DFT results

## InAl5P6 in R3
SCAN results
volume: 21 Å³/atom

## HfTaN2 in P-3m1
optB88-vdW results
volume: 11 Å³/atom

## Rh2CdIn in P4/mmm
GGA-PBEsol results
volume: 16 Å³/atom

## KRbLi2ZrTe4 in P2
PET-OMAD-S (machine-learned potential) results
volume: 34 Å³/atom